First-principles data

At the r2SCAN+rVV10 with HSE06 band edges level, fcc Rh(100) deposited on orthorhombic Gd$_{3}$NbO$_{7}$(010) (remark: this method failed a lab check: a barrier's change between two metals on one substrate; 4f levels left out) shows an n-type barrier height of 2.10 eV and a p-type barrier height of 2.16 eV.